| compound | case | theory | TS Bader partial charge on the reacting Si atom [e] | TS Bader partial charge on the reacting F atom [e] | TS Bader partial charge on the reacting Sn atom [e] | TS Bader partial charge on the reacting Cl atom [e] |
|---|---|---|---|---|---|---|
| low-cristobalite SiO2(101) with 4.9 F per nm² | ligand transfer F* + SnCl4 → Cl* + SnFCl3, which hands Cl to a top Si atom (originally bonded to 3 O and 1 F), 1.63 nm² slab cell | r2SCAN+rVV10 | 3.31 | -0.82 | 2.19 | -0.65 |